Computed values

Task: estimate the r2SCAN result for monoclinic GaRh₄Y₄ [C2/m, monoclinic].
Answer: average Bader volume of Y 15.9 Å3, average Bader volume of Rh 26.1 Å3 and average Bader volume of Ga 17.6 Å3